Computed values

1. bixbyite In2O3 (Ia-3, #206), indium-site nickel, 8a site, CN = 6 (O), d_avg = 2.18 Å: HSE06 (remark: less sure for a partly filled d or f shell; the host's gap may be too narrow; this method missed its lab check) E(+1/0) - E_VBM 1.05 eV, E_CBM - E(+1/0) 1.55 eV, E(0/−1) - E_VBM 1.44 eV, E_CBM - E(0/−1) 1.17 eV
2. MgO (Fm-3m, #225), oxygen-site vacancy neighboring an oxygen-site vacancy, lowest-energy configuration for each charge state: HSE06 (remark: not checked against measurements) E(+1/0) - E_VBM 4.03 eV, dε(+1/0)/dP, referenced to the VBM -2 meV/GPa, pressure coefficient of the energy separation from the (+1/0) level up to the CBM 67 meV/GPa
3. 4H-SiC, iridium interstitial, total magnetic moment 0 μB for q = +3 and 1 μB for q = +2: HISS (remark: one charge is never the lowest (negative U); this method missed its lab check) E(+3/+2) - E_VBM 1.56 eV, E_CBM - E(+3/+2) 2.12 eV
4. Pt_Se point defect in suspended monolayer 2H-MoSe2: dielectric-dependent range-separated hybrid r2SCAN (remark: depends on the cell's size; a charge is only barely stable; such values missed their lab check) E(+1/0) - E_VBM 0.09 eV, E_CBM - E(+1/0) 2.35 eV, charge-state transition energy E(+1/0) on the absolute vacuum scale -5.90 eV
5. diamond cubic Si (Fd-3m, #227), magnesium interstitial, total magnetic moment 0 μB for q = +2 and 1 μB for q = +1: r2SCAN (remark: depends on the cell's size; this method missed its lab check) E(+2/+1) - E_VBM 0.56 eV, E_CBM - E(+2/+1) 0.22 eV; vs measured: Si (Fd-3m): defect level below the conduction band 256.5 meV (for Mg, double donor, interstitial, singly ionised Mg+), defect level below the conduction band 256 meV (single crystal, for Mg, interstitial double donor, singly ionized Mg+ (+/2+), optical absorption)
6. InGaZnO4 (P2/m, #10), gallium-site gold, ordered cations, spin moment of 1 μB in the +1 charge state and 0 μB in the 0 charge state: DD-r2SCAN E(+1/0) - E_VBM 1.23 eV, E_CBM - E(+1/0) 2.85 eV
7. α-Al2O3, aluminum-site rhenium: DD-RSH-CAM (remark: spin-orbit coupling matters here, and is left out; less sure for a partly filled d or f shell; the host's gap may be too wide) E(0/−1) - E_VBM 7.37 eV, E_CBM - E(0/−1) 2.61 eV, E(−1/−2) - E_VBM 8.49 eV, E_CBM - E(−1/−2) 1.49 eV
8. zinc-blende AlSb, silicon interstitial: DD-RSH-CAM (remark: a lower state may be missing; spin-orbit coupling matters here, and is left out; this method missed its lab check) E(0/−2) - E_VBM 1.45 eV, E_CBM - E(0/−2) 0.34 eV
9. 2H-WSe2 (P6_3/mmc, #194), tungsten-site bismuth: r2SCAN+rVV10 with HSE06 band edges (remark: spin-orbit coupling matters here, and is left out; a lower state may be missing; this method missed its lab check) E(0/−1) - E_VBM 0.55 eV, E_CBM - E(0/−1) 0.96 eV
10. HfO2 (Pca21), interstitial K: r2SCAN with HSE06 band edges + a polaron self-interaction correction (remark: the carriers may be the host's own; a lower state may be missing; the host's gap may be too narrow; the carriers probably lie mostly on the host's atoms) E(+1/0) - E_VBM 4.64 eV, E_CBM - E(+1/0) 1.44 eV
11. W on Mo's site beside an adatom of H in free-standing monolayer 2H-MoS2: rev-vdW-DF2 (remark: such values missed their lab check) E(+1/0) - E_VBM 0.95 eV, E_CBM - E(+1/0) 0.78 eV, charge-state transition energy E(+1/0) on the absolute vacuum scale -5.21 eV, E(0/−1) - E_VBM 1.65 eV, E_CBM - E(0/−1) 0.08 eV, charge-state transition energy E(0/-1) on the absolute vacuum scale -4.51 eV
12. 2H-WS2, aluminum interstitial: r2SCAN+rVV10 with HSE06 band edges + a hydrogenic model with r2SCAN's band mass (remark: a lower state may be missing) E(+1/0) - E_VBM 1.50 eV, E_CBM - E(+1/0) 0.08 eV
13. Sn-site vacancy in a freestanding two-dimensional SnO monolayer: HSE06 (remark: such values missed their lab check) E(−1/−2) - E_VBM 2.03 eV, E_CBM - E(−1/−2) 1.96 eV, charge-state transition energy E(-1/-2) on the absolute vacuum scale -4.07 eV
14. interstitial vanadium inside the layer in free-standing monolayer 2H-MoTe2: r2SCAN+rVV10 + spin-orbit coupling (remark: such values missed their lab check) E(+1/0) - E_VBM 0.44 eV, E_CBM - E(+1/0) 0.59 eV, charge-state transition energy E(+1/0) on the absolute vacuum scale -4.50 eV, E(0/−1) - E_VBM 1.19 eV, E_CBM - E(0/−1) -0.16 eV, charge-state transition energy E(0/-1) on the absolute vacuum scale -3.75 eV
15. S-site Sn in free-standing 1T-HfS2 single layer: dielectric-dependent range-separated hybrid r2SCAN (remark: depends on the cell's size; such values missed their lab check) E(0/−1) - E_VBM 2.66 eV, E_CBM - E(0/−1) 0.40 eV, charge-state transition energy E(0/-1) on the absolute vacuum scale -4.84 eV
16. Dy2O3 (Ia-3, #206), oxygen-site silicon: DD-RSH-CAM (remark: an unsure finite-size correction; the host's gap may be too wide; 4f levels left out) E(+6/+5) - E_VBM 2.82 eV, E_CBM - E(+6/+5) 3.91 eV
17. Se-site P in free-standing 1T-SnSe2 single layer: r2SCAN+rVV10 (remark: one charge is never the lowest in HSE06 (negative U); such values missed their lab check) E(0/−1) - E_VBM 0.58 eV, E_CBM - E(0/−1) 0.52 eV, charge-state transition energy E(0/-1) on the absolute vacuum scale -5.75 eV
18. Au-for-N substitution in a suspended h-BN monolayer: HSE06 (remark: such values missed their lab check) E(+2/+1) - E_VBM -0.87 eV, charge-state transition energy E(+2/+1) on the absolute vacuum scale -7.44 eV, E(+1/0) - E_VBM 1.46 eV, charge-state transition energy E(+1/0) on the absolute vacuum scale -5.11 eV, E(0/−1) - E_VBM 5.21 eV, charge-state transition energy E(0/-1) on the absolute vacuum scale -1.36 eV
19. ordered Ga0.125Al0.875N (Cm, #8), titanium interstitial, ordered alloy: r2SCAN with HSE06 band edges (remark: a lower state may be missing; less sure for a partly filled d or f shell; an unsure finite-size correction; the host's gap may be too narrow) E(+4/+3) - E_VBM 1.13 eV, E_CBM - E(+4/+3) 4.10 eV, E(+3/+2) - E_VBM 2.18 eV, E_CBM - E(+3/+2) 3.05 eV
20. ZrO2 (P42/nmc), Cr on Zr's site: G0W0@r2SCAN + r2SCAN relaxation energies (remark: less sure for a partly filled d or f shell; a charge may not be stable; the host's gap may be too narrow; not converged with the cell's size; not checked against measurements) E(+2/+1) - E_VBM 1.73 eV
21. beta-Si3N4, nitrogen-site oxygen, Wyckoff position 2c, coordinated by 3 Si at an average distance of 1.73 Å: HSE06 (remark: the host's gap may be too narrow; this method missed its lab check) E(+1/−1) - E_VBM 3.94 eV, E_CBM - E(+1/−1) 1.83 eV
22. one excess Sn atom in hydrogenated a-SiCN at 39 at.% H, averaged over the lowest-energy site in each cell: r2SCAN (remark: not checked against measurements; the glass is a bond-switching model) E(+2/0) - E_VBM 0.89 eV
23. free-standing single layer of 1T-SnS2 with one adsorbed indium atom: r2SCAN+rVV10 (remark: a shallow level, mostly set by the cell's size; depends on the cell's size; such values missed their lab check) E(+1/0) - E_VBM 1.53 eV, E_CBM - E(+1/0) 0.42 eV, charge-state transition energy E(+1/0) on the absolute vacuum scale -5.58 eV
24. wurtzite GaN (P63mc), Cd on Ga's site next to Si on Ga's site, net spin 1 μB at charge +1 and 0 μB at charge 0: HISS (remark: this method missed its lab check) E(+1/0) - E_VBM 0.39 eV, E_CBM - E(+1/0) 3.67 eV
25. sphalerite ZnTe, aluminum interstitial: G0W0@r2SCAN + r2SCAN+rVV10 relaxation energies (remark: a lower state may be missing; the guest may have taken a host atom's site; spin-orbit coupling matters here, and is left out; a charge may not be stable; not converged with the cell's size; not checked against measurements) E(+1/−1) - E_VBM 2.46 eV
26. low quartz (SiO2), chromium interstitial: DD-RSH-CAM (remark: a lower state may be missing; less sure for a partly filled d or f shell; the host's gap may be too wide; this method missed its lab check) E(−1/−2) - E_VBM 9.67 eV, E_CBM - E(−1/−2) 1.25 eV, E(−2/−4) - E_VBM 10.51 eV, E_CBM - E(−2/−4) 0.41 eV
27. Si2CN4 (Aea2, #41), silicon-site antimony: DD-RSH-CAM (remark: the carriers may be the host's own; a charge may not be stable; this method missed its lab check) E(−1/−2) - E_VBM 6.36 eV, E_CBM - E(−1/−2) 1.11 eV
28. sp²-bonded a-BN with one extra Mg atom, averaged over the lowest-energy site in each cell: DD-PBE0 on r2SCAN geometries (remark: not checked against measurements; the glass is a bond-switching model; a charge between them is left out, as it didn't stay on the guest) E(+2/0) - E_VBM 1.56 eV
29. N-for-S substitution in a suspended 2H Janus WSSe monolayer: r2SCAN+rVV10 + spin-orbit coupling (remark: such values missed their lab check) E(+1/0) - E_VBM -0.31 eV, E_CBM - E(+1/0) 1.89 eV, charge-state transition energy E(+1/0) on the absolute vacuum scale -5.74 eV, E(0/−1) - E_VBM 0.65 eV, E_CBM - E(0/−1) 0.93 eV, charge-state transition energy E(0/-1) on the absolute vacuum scale -4.78 eV
30. zinc-blende AlP (F-43m, #216), oxygen interstitial: r2SCAN with HSE06 band edges (remark: a lower state may be missing) E(0/−2) - E_VBM 1.71 eV, E_CBM - E(0/−2) 0.57 eV
31. zinc-blende Si0.5Ge0.5, fluorine interstitial neighboring a silicon-site vacancy, ordered compound, not a random alloy, M_tot(q = 0) = 1 μB, M_tot(q = -1) = 2 μB: HISS (remark: the same atoms are lower as another defect; the spin is unsure; this method missed its lab check) E(0/−1) - E_VBM 0.88 eV, E_CBM - E(0/−1) 0.47 eV
32. w-InN, indium-site molybdenum: HSE06 + a hydrogenic model with r2SCAN's band mass (remark: an unsure finite-size correction; less sure for a partly filled d or f shell; this method missed its lab check) E(+3/+2) - E_VBM 0.63 eV, E_CBM - E(+3/+2) 0.05 eV, E(+2/+1) - E_VBM 0.66 eV, E_CBM - E(+2/+1) 0.02 eV, E(+1/0) - E_VBM 0.68 eV, E_CBM - E(+1/0) 0.00 eV